Simulation summary

According to r2SCAN, Zr at the Σ3 (111)[1-10] symmetric tilt grain boundary of bcc Mo (one solute per 0.69 nm² of boundary area) (remark: not checked against measurements) has a solute segregation energy at the fracture surface, lowest-energy site of both surfaces, relative to a substitutional site in bulk Mo (negative means attraction to the surface) of -1.09 eV.